DFT results

Q: What does PET-OMat-S (machine-learned potential) give for Cd₃BeTe₄ (I-42m)?
A: The volume is 32.3 Å³/atom.

Q: What does r²SCAN give for Ir4NiPd3Si4 (I-42m)?
A: The energy of formation is -0.39 eV/atom.

Q: What does r²SCAN+SOC give for AlCuBaSi₂ (I-4m2)?
A: The volume is 19.8 Å³/atom.

Q: What does WC give for Cd₅La (P6/mmm)?
A: The calculated band gap is 0.00 eV.

Q: What does r²SCAN give for SnCo₃Fe₂ (P-3m1) (at the lattice parameters of Fe₂Co₃Ge)?
A: The lowest optical phonon at the zone centre (negative if imaginary) is 185.8 cm⁻¹.

Task: estimate the PBEsol result for CdHg4Se4Te (I-4m2).
Answer: energy of formation -0.26 eV/atom

Task: estimate the r²SCAN+D3(BJ) result for Au2Bi2O2SSe (P4mm).
Answer: lowest optical phonon at the zone centre (negative if imaginary) -119.7 cm⁻¹

Task: estimate the PBEsol result for ZnPb₅S₆ (P-3m1).
Answer: lowest optical phonon at the zone centre (negative if imaginary) 18.76 cm⁻¹

Task: estimate the PET-OMAD-S (machine-learned potential) result for YRh4CuGa2 (P4/mmm).
Answer: energy of formation -0.60 eV/atom

Q: What does PET-OMat-S+D3(BJ) (machine-learned potential) give for Ba₂Li₂SbAs (P-6m2)?
A: The volume is 28.6 Å³/atom.

Q: What does HSE12 give for CrW₂Se₄Te₂ (P3m1) (remark: not the ground state; doubtful)?
A: The calculated band gap is 1.38 eV.

Task: estimate the r²SCAN result for InLuSe₂ (R3m) (biaxial ε_∥ = +1%, (0001) plane).
Answer: volume 28.0 Å³/atom

Q: What does SevenNet-0 (machine-learned potential) give for Hg2Zn2TeS3 (Cm)?
A: The shear modulus (Hill average) is 14.21 GPa, the Young's modulus (Hill average) is 38.82 GPa, the Poisson's ratio (Hill average) is 0.366, the longitudinal speed of sound in a polycrystal is 3.314 km/s, the transverse speed of sound in a polycrystal is 1.523 km/s and the elastic Debye temperature is 173.3 K.

Q: What does G0W0+BSE give for YRbF₄ (P4/mmm)?
A: The binding energy of the lowest direct exciton is 1.747 eV, the energy of the lowest bright exciton is 8.561 eV and the refractive index at 589 nm with excitons is 1.540.

Task: estimate the bond-order (force field) result for cubic ZnTe ([001]–[110] shear strain: +4.5%).
Answer: energy relative to the unstrained cell 4.527 meV/atom and shear stress 1.163 GPa

Q: What does TPSSh give for In2PAs (C2/m)?
A: The calculated smallest direct gap is 0.797 eV.